[transition-state theory on r²SCAN+rVV10] a-SiO2 (4.1 OH/nm²), reaction O-H* + Cu(hfac)2 → O-Cu(hfac)* + Hhfac (Cu(hfac)2 = bis(hexafluoroacetylacetonato)copper) at a full inhibitor layer of (dimethylamino)trimethylsilane (bound by SiMe3(NMe2) + H* → SiC3H9* + C2H7N; 2.8 per nm²), 1.45 nm² supercell, gas pressure 10 Pa (remark: not checked against measurements; one patch of a glass that a learned potential made; the slab has a lower form; with estimated vibrations): log10(k_rev/s⁻¹) at 250 °C = 11.6, log10 of the reaction probability per surface collision at 250 °C = -19.0
[transition-state theory on r²SCAN+rVV10] a-HfO2 with 6.7 F/nm², reaction [C4H9S]* + MoO2Cl2 → Cl* + [C4H9S]MoO2Cl at a full inhibitor layer of butanethiol (bound by BuSH + F* → C4H9S* + HF; 4.2 per nm²), less one molecule per cell,, 1.19 nm² supercell, gas pressure 10 Pa (remark: not checked against measurements; from a constrained structure, not a true saddle; one patch of a glass that a learned potential made; other bonds change too; the slab has a lower form; the true top may be higher; with estimated vibrations): log10(k_rev/s⁻¹) at 400 °C = 9.1
[transition-state theory on rev-vdW-DF2//r²SCAN+rVV10] bare Ru(0001) surface, reaction Ru(acac)3 → C15H20O6Ru* + H* (by C-H scission; Ru(acac)3 = tris(acetylacetonato)ruthenium), 1.57 nm² supercell, gas pressure 10 Pa (remark: this method missed its lab check on sticking probabilities): log10(k_rev/s⁻¹) at 250 °C = 5.5, log10 of the reaction probability per surface collision at 250 °C = 0.0
[transition-state theory on r²SCAN+rVV10] bare Cu(100) surface, reaction Ru(EtCp)2 → C14H17Ru* + H* (by C-H scission; Ru(EtCp)2 = bis(ethylcyclopentadienyl)ruthenium) at a full inhibitor layer of butanethiol (bound by BuSH → C4H9S* + ½ H2; 5.9 per nm²), less one molecule per cell,, 1.01 nm² supercell, gas pressure 10 Pa (remark: not checked against measurements; a higher saddle may lie on the way; a surface atom is drawn up, over an unknown barrier; the reference layer relaxed to a lower form; with estimated vibrations): log10(k_rev/s⁻¹) at 250 °C = 4.4
[transition-state theory on rev-vdW-DF2//r²SCAN+rVV10] pristine TiN(100), reaction [C8H17O3P]H* + MoCl5 → [C8H17O3P]MoCl4* + HCl at a full inhibitor layer of octylphosphonic acid (bound by OctPO3H2 → PC8H18O3* + ½ H2; 5.0 per nm²), less one molecule per cell,, 1.78 nm² supercell, gas pressure 10 Pa (remark: not checked against measurements; an unconfirmed saddle; each molecule is taken to wait as the bound ion; with estimated vibrations): log10(k_rev/s⁻¹) at 400 °C = 7.8, log10 of the reaction probability per surface collision at 400 °C = -10.8
[transition-state theory on r²SCAN+rVV10] Si(110) covered by a monolayer of hydrogen (one atom bound to each uppermost Si), reaction Si-H* + RuO4 → Si-(RuO4·H)*, 1.25 nm² supercell, gas pressure 10 Pa (remark: this method missed its lab check on sticking probabilities; a lower path may exist; a lower, reacted state exists): log10(k_rev/s⁻¹) at 250 °C = -12.3, log10 of the reaction probability per surface collision at 250 °C = -2.0
[transition-state theory on optB88-vdW//r²SCAN+rVV10] bare Mo(110) surface, reaction Hf(MeCp)2Me2 → HfC12H13* + H* + CH3* + CH3* (in which further bonds part too; Hf(MeCp)2Me2 = dimethylbis(methylcyclopentadienyl)hafnium), 1.12 nm² supercell, gas pressure 10 Pa (remark: r2SCAN+rVV10 missed its lab check on sticking probabilities; a higher saddle may lie on the way; crowded by its periodic images; other bonds change too): log10(k_rev/s⁻¹) at 250 °C = -1.3, log10 of the reaction probability per surface collision at 250 °C = 0.0
[transition-state theory on r²SCAN+rVV10] bare W(110) surface, reaction MoF6 → MoF5* + F* at a full inhibitor layer of butanethiol (bound by BuSH → C4H9S* + ½ H2; 6.1 per nm²), 1.48 nm² supercell, gas pressure 10 Pa (remark: not checked against measurements; each molecule is taken to wait as the bound ion; from a constrained structure, not a true saddle; other bonds change too; the inhibitors move aside, over an unknown barrier; the top may be a constrained point on the way into the layer; with estimated vibrations): log10(k_rev/s⁻¹) at 400 °C = -3.7, log10 of the reaction probability per surface collision at 400 °C = -5.9
[transition-state theory on optB88-vdW//r²SCAN+rVV10] a-Si3N4 with 4.3 NH2/nm² and 4.3 NH/nm², reaction N-H* + Mn(iPr-amd)2 → N-Mn(iPr-amd)* + HiPr-amd (Mn(iPr-amd)2 = bis(N,N'-diisopropylacetamidinato)manganese), 2.33 nm² supercell, gas pressure 10 Pa (remark: r2SCAN+rVV10 missed its lab check on sticking probabilities; a higher saddle may lie on the way; its edge-sharing tetrahedra may be unusually reactive; one patch of a glass that a learned potential made; the slab has a lower form): log10(k_rev/s⁻¹) at 250 °C = 11.6, log10 of the reaction probability per surface collision at 250 °C = -1.2
[transition-state theory on r²SCAN+rVV10] distorted cubic TaN(100), bare, reaction C4H12NSi* → CH3* + C3H9NSi* at a full inhibitor layer of bis(dimethylamino)dimethylsilane (bound by SiMe2(NMe2)2 → SiC4H12N* + C2H6N*; 1.3 per nm²), 1.54 nm² supercell (remark: this method missed its lab check on layers' densities and losses; a structure isn't fully relaxed; its electronic state is in doubt; the ideal slab's distortion is peculiar to this cell; the products may lie far above their lowest places; with estimated vibrations): log10(k_rev/s⁻¹) at 250 °C = 1.4
[transition-state theory on r²SCAN+rVV10] amorphous TiO2 with 4.1 OH per nm² after RuCp2 chemisorption by O-H* + RuCp2 → O-Ru(C5H5)* + CpH, reaction Ru(C5H5)* + H2 → RuH(C5H5)* + H* (with that H on an atom that held the fragment), 1.46 nm² supercell, gas pressure 10 Pa (remark: not checked against measurements; a lower path may exist; one patch of a glass that a learned potential made; the path runs on past a lower product): log10(k_rev/s⁻¹) at 250 °C = 9.6
[transition-state theory on optB88-vdW//r²SCAN+rVV10] unpassivated (111)-oriented CoSi2 with a terminal Si-Co-Si trilayer, reaction Hf(NMe2)4 → C8H23HfN4* + H* (by C-H scission; Hf(NMe2)4 = tetrakis(dimethylamido)hafnium) at a full inhibitor layer of butanethiol (bound by BuSH → C4H9S* + H*; 3.6 per nm²), 1.10 nm² supercell, gas pressure 10 Pa (remark: not checked against measurements; a product has no bond to the surface, and might desorb; from a constrained structure, not a true saddle; with estimated vibrations): log10(k_rev/s⁻¹) at 250 °C = 7.8